{"formula": "V2Ir3Zn", "sg": "P4/mmm", "xc": "PET-OMat-S (machine-learned potential)", "elastic constant C44 [GPa]": 110.7, "Poisson's ratio (Hill average)": 0.307, "longitudinal speed of sound in a polycrystal [km/s]": 4.934, "transverse speed of sound in a polycrystal [km/s]": 2.603, "elastic Debye temperature [K]": 359.1}
{"formula": "In3Te4", "sg": "R-3m", "case": "indium-site gold (Au_In) (site 2 of 2), 1 in 12", "xc": "r2SCAN+D3(BJ)", "substitution energy [eV]": 1.37}
{"formula": "CuIn2Sb2", "sg": "P21/c", "case": "(001) surface, 5.6 Å film", "xc": "HISS+SOC", "remark": "doubtful: it includes the strain energy of another functional's geometry", "surface energy [J/m²]": 0.33}
{"formula": "Hf5S8", "sg": "R-3m", "xc": "r²SCAN", "lattice constant a [Å]": 7.166, "lattice constant c [Å]": 17.74}